DFT results

1. gaseous Sn(Me-amd)2, name: bis(N,N'-dimethylacetamidinato)tin: ωB97X-D3(BJ) charge on the Sn atom from Hirshfeld population analysis (HPA) 0.31 e, Hirshfeld charge on each N,N'-dimethylacetamidinato ligand -0.16 e